[HSE12s] tetragonal Y₄SbS₃ (I4/mmm, no. 139): volume per atom = 23.2 Å^3/atom
[SevenNet-l3i5 (machine-learned potential)] hexagonal LuHfN (P6̄m2, no. 187): volume per atom = 16.9 Å^3/atom